First-principles data

Calculations on the aqueous cleavage of the Si-O bond of Si(CH3)(OH)2-OSiH3 (a cluster model of a low-k organosilicate) by acetic acid (3 further explicit waters, etchant at 1 mol/L, associative path) with ωB97M-V/SMD//B3LYP-D4 (remark: this method missed its lab check) yield a gas-phase electronic energy term in the Gibbs free energy barrier ΔG‡ at 25 °C of 2.5 kJ/mol, a solvation contribution to the Gibbs free energy of activation (implicit solvent, 25 °C) of 19.7 kJ/mol, a zero-point correction to the Gibbs free energy barrier at 25 °C of 6.3 kJ/mol, a ΔH_therm contribution to ΔG‡(25 °C) of -0.3 kJ/mol and a -TΔS term in the Gibbs free energy barrier at 25 °C of 53.8 kJ/mol. With ωB97M-V/SMD//B3LYP-D4, we obtain for the aqueous cleavage of the Si-H bond of SiH(SiH3)2-H (a cluster model of silicon) by water (6 further explicit waters, in pure water, associative path) (remark: this method missed its lab check) a gas-phase electronic energy term in the Gibbs free energy barrier ΔG‡ at 25 °C of 93.5 kJ/mol, a solvation contribution to the Gibbs free energy of activation (implicit solvent, 25 °C) of -12.9 kJ/mol, a zero-point correction to the Gibbs free energy barrier at 25 °C of -11.1 kJ/mol, a ΔH_therm contribution to ΔG‡(25 °C) of -2.1 kJ/mol and a -TΔS term in the Gibbs free energy barrier at 25 °C of 48.4 kJ/mol. With ωB97M-V/SMD//B3LYP-D4, we obtain for the aqueous cleavage of the Si-O bond of Si(OSi(OH)3)2(OH)-OSi(OH)3 (a cluster model of SiO2) by water (helped by H3PO4) (microsolvated by 3 extra waters, 1 mol/L etchant, associative route) (remark: this method missed its lab check) a gas-phase electronic energy term in the Gibbs free energy barrier ΔG‡ at 25 °C of -40.4 kJ/mol, a solvation contribution to the Gibbs free energy of activation (implicit solvent, 25 °C) of 35.3 kJ/mol, a zero-point correction to the Gibbs free energy barrier at 25 °C of 16.0 kJ/mol, a ΔH_therm contribution to ΔG‡(25 °C) of -6.5 kJ/mol and a -TΔS term in the Gibbs free energy barrier at 25 °C of 76.2 kJ/mol. Calculations on the breaking of the W-O bond in a cluster model of WO3, WO2(OH)-OWO2OH, on reaction with H3PO4 in the aqueous phase (2 additional explicit H₂O, etchant at 1 mol L⁻¹, path starting with binding of the new group at the metal center) with ωB97M-V/SMD//B3LYP-D4 (remark: this method missed its lab check; the metal has fewer neighbors than in many solids, so may react far more easily than its film; the metal may hold too few waters; ωB97M-V's barriers on metals are below measured ones; forms with a further bridge, which can be much lower, were left out) yield a gas-phase electronic energy term in the Gibbs free energy barrier ΔG‡ at 25 °C of 42.0 kJ/mol, a solvation contribution to the Gibbs free energy of activation (implicit solvent, 25 °C) of 0.2 kJ/mol, a zero-point correction to the Gibbs free energy barrier at 25 °C of -6.0 kJ/mol, a ΔH_therm contribution to ΔG‡(25 °C) of -2.5 kJ/mol and a -TΔS term in the Gibbs free energy barrier at 25 °C of 2.8 kJ/mol. With ωB97M-V/SMD//B3LYP-D4, we obtain for the aqueous oxidation of the Si-Si bond of Si(OH)-Si at a corner of a ten-atom cage cut from silicon and capped with H, as on a (111) face (a cluster model of silicon) by ClO⁻ (3 further explicit waters, etchant at 1 mol/L, one-step oxidation) (remark: this method missed its lab check; only the oxidant's O transfer was searched, and its Cl transfer may be much faster) a gas-phase electronic energy term in the Gibbs free energy barrier ΔG‡ at 25 °C of -117.0 kJ/mol, a solvation contribution to the Gibbs free energy of activation (implicit solvent, 25 °C) of 78.3 kJ/mol, a zero-point correction to the Gibbs free energy barrier at 25 °C of 12.2 kJ/mol, a ΔH_therm contribution to ΔG‡(25 °C) of -3.0 kJ/mol and a -TΔS term in the Gibbs free energy barrier at 25 °C of 65.6 kJ/mol. With ωB97M-V/SMD//B3LYP-D4, we obtain for the aqueous oxidation of the Si-Ge bond of Si(OH)3-Ge(SiH3)3 (a cluster model of SiGe) by H2O2 (3 further explicit waters, etchant at 1 mol/L, multistep oxidation) (remark: this method missed its lab check; ωB97M-V's barriers for Ge and SiGe are far above those from measured etch rates) a gas-phase electronic energy term in the Gibbs free energy barrier ΔG‡ at 25 °C of -43.8 kJ/mol, a solvation contribution to the Gibbs free energy of activation (implicit solvent, 25 °C) of 66.3 kJ/mol, a zero-point correction to the Gibbs free energy barrier at 25 °C of 5.0 kJ/mol, a ΔH_therm contribution to ΔG‡(25 °C) of -4.6 kJ/mol and a -TΔS term in the Gibbs free energy barrier at 25 °C of 63.2 kJ/mol. With ωB97M-V/SMD//B3LYP-D4, we obtain for the Zr(OH)3-OZr(OH)3 + H2C2O4 Zr-O bond-cleavage step in water, on a cluster model of ZrO2 (3 additional explicit H₂O, etchant at 1 mol L⁻¹, path starting with binding of the new group at the metal center) (remark: this method missed its lab check; the metal has fewer neighbors than in many solids, so may react far more easily than its film; the metal may hold too few waters; ωB97M-V's barriers on metals are below measured ones; forms with a further bridge, which can be much lower, were left out) a gas-phase electronic energy term in the Gibbs free energy barrier ΔG‡ at 25 °C of -60.2 kJ/mol, a solvation contribution to the Gibbs free energy of activation (implicit solvent, 25 °C) of 109.6 kJ/mol, a zero-point correction to the Gibbs free energy barrier at 25 °C of -4.4 kJ/mol, a ΔH_therm contribution to ΔG‡(25 °C) of -2.7 kJ/mol and a -TΔS term in the Gibbs free energy barrier at 25 °C of 8.1 kJ/mol. With ωB97M-V/SMD//B3LYP-D4, we obtain for the aqueous cleavage of the Si-N bond of Si(OH)3-NHSiH3 (a cluster model of silicon nitride) by HF2⁻ (1 further explicit water, etchant at 1 mol/L, associative path) (remark: this method missed its lab check; a lower path may exist; with so few waters the barrier may be far off; ωB97M-V's Si-N barriers are far below those from measured etch rates) a gas-phase electronic energy term in the Gibbs free energy barrier ΔG‡ at 25 °C of -36.6 kJ/mol, a solvation contribution to the Gibbs free energy of activation (implicit solvent, 25 °C) of 33.5 kJ/mol, a zero-point correction to the Gibbs free energy barrier at 25 °C of 7.8 kJ/mol, a ΔH_therm contribution to ΔG‡(25 °C) of -6.1 kJ/mol and a -TΔS term in the Gibbs free energy barrier at 25 °C of 63.5 kJ/mol. Calculations on wet-etch cleavage of the Si-C bond of Si(OH)3-CF3 by F⁻ in water (cluster stand-in for an as-deposited or plasma-exposed low-k film) (microsolvated by 3 extra waters, 1 mol/L etchant, associative route) with ωB97M-V/SMD//B3LYP-D4 (remark: this method missed its lab check) yield a gas-phase electronic energy term in the Gibbs free energy barrier ΔG‡ at 25 °C of 50.0 kJ/mol, a solvation contribution to the Gibbs free energy of activation (implicit solvent, 25 °C) of 22.8 kJ/mol, a zero-point correction to the Gibbs free energy barrier at 25 °C of -5.8 kJ/mol, a ΔH_therm contribution to ΔG‡(25 °C) of -0.7 kJ/mol and a -TΔS term in the Gibbs free energy barrier at 25 °C of 1.4 kJ/mol. With ωB97M-V/SMD//B3LYP-D4, we obtain for the aqueous cleavage of the Si-N bond of Si(CH3)(OH)2-NHSiH3 (a cluster model of SiCN) by HF with H3PO4 (3 further explicit waters, etchant at 1 mol/L, its parts already together, associative path) (remark: this method missed its lab check; ωB97M-V's Si-N barriers are far below those from measured etch rates) a gas-phase electronic energy term in the Gibbs free energy barrier ΔG‡ at 25 °C of -70.4 kJ/mol, a solvation contribution to the Gibbs free energy of activation (implicit solvent, 25 °C) of 33.7 kJ/mol, a zero-point correction to the Gibbs free energy barrier at 25 °C of 10.8 kJ/mol, a ΔH_therm contribution to ΔG‡(25 °C) of -3.5 kJ/mol and a -TΔS term in the Gibbs free energy barrier at 25 °C of 64.6 kJ/mol. Calculations on the aqueous cleavage of the Si-O bond of Si(OH)3-OSi(NH2)3 (a cluster model of silicon oxynitride) by H3PO4 (3 further explicit waters, etchant at 1 mol/L, associative path) with ωB97M-V/SMD//B3LYP-D4 (remark: this method missed its lab check) yield a gas-phase electronic energy term in the Gibbs free energy barrier ΔG‡ at 25 °C of 96.1 kJ/mol, a solvation contribution to the Gibbs free energy of activation (implicit solvent, 25 °C) of -30.3 kJ/mol, a zero-point correction to the Gibbs free energy barrier at 25 °C of -5.1 kJ/mol, a ΔH_therm contribution to ΔG‡(25 °C) of -4.3 kJ/mol and a -TΔS term in the Gibbs free energy barrier at 25 °C of 9.7 kJ/mol. Calculations on aqueous scission of the Si-Si bond in Si(OH)2-Si by HF together with H3O⁺ on the edge of a 10-atom silicon cage terminated with H, a cluster model of Si (100) (3 extra explicit H2O, [preassociated etchant] = 1 M, associative mechanism) with ωB97M-V/SMD//B3LYP-D4 (remark: this method missed its lab check; a lower path may exist) yield a gas-phase electronic energy term in the Gibbs free energy barrier ΔG‡ at 25 °C of 41.3 kJ/mol, a solvation contribution to the Gibbs free energy of activation (implicit solvent, 25 °C) of -29.0 kJ/mol, a zero-point correction to the Gibbs free energy barrier at 25 °C of 12.0 kJ/mol, a ΔH_therm contribution to ΔG‡(25 °C) of -0.5 kJ/mol and a -TΔS term in the Gibbs free energy barrier at 25 °C of 56.7 kJ/mol. Calculations on the aqueous oxidation of the Si-C bond of Si(OH)2F-CH2SiH3 (a cluster model of SiC or SiCO) by peracetic acid (3 further explicit waters, etchant at 1 mol/L, multistep oxidation) with ωB97M-V/SMD//B3LYP-D4 (remark: this method missed its lab check; probably too high, as this functional overestimates saddles with a long O-O bond) yield a gas-phase electronic energy term in the Gibbs free energy barrier ΔG‡ at 25 °C of 79.3 kJ/mol, a solvation contribution to the Gibbs free energy of activation (implicit solvent, 25 °C) of 2.9 kJ/mol, a zero-point correction to the Gibbs free energy barrier at 25 °C of 8.4 kJ/mol, a ΔH_therm contribution to ΔG‡(25 °C) of -4.8 kJ/mol and a -TΔS term in the Gibbs free energy barrier at 25 °C of 65.5 kJ/mol. With ωB97M-V/SMD//B3LYP-D4, we obtain for neutral Si–N bond hydrolysis in SiF3–NHBH2 (SiBN cluster model) in water (+3 explicit H2O, pure H2O, associative) (remark: this method missed its lab check; ωB97M-V's Si-N barriers are far below those from measured etch rates) a gas-phase electronic energy term in the Gibbs free energy barrier ΔG‡ at 25 °C of 70.6 kJ/mol, a solvation contribution to the Gibbs free energy of activation (implicit solvent, 25 °C) of -60.3 kJ/mol, a zero-point correction to the Gibbs free energy barrier at 25 °C of -2.4 kJ/mol, a ΔH_therm contribution to ΔG‡(25 °C) of -0.9 kJ/mol and a -TΔS term in the Gibbs free energy barrier at 25 °C of 44.9 kJ/mol. With ωB97M-V/SMD//B3LYP-D4, we obtain for H3O⁺-promoted acid hydrolysis of the Si–O bond of the SiF3–OB(OH)2 cluster in water (model of borosilicate glass) (microsolvated by 3 extra waters, 1 mol/L etchant, associative route) (remark: this method missed its lab check; probably too high, as the hydronium must stay beside the bond) a gas-phase electronic energy term in the Gibbs free energy barrier ΔG‡ at 25 °C of 47.7 kJ/mol, a solvation contribution to the Gibbs free energy of activation (implicit solvent, 25 °C) of -63.7 kJ/mol, a zero-point correction to the Gibbs free energy barrier at 25 °C of 9.7 kJ/mol, a ΔH_therm contribution to ΔG‡(25 °C) of -9.1 kJ/mol and a -TΔS term in the Gibbs free energy barrier at 25 °C of 73.5 kJ/mol.